Computed values

PET-OMat-S (machine-learned potential) predicts that Cu$_2$Co [P$\bar{3}$m1] has a volume of 11 Å³/atom.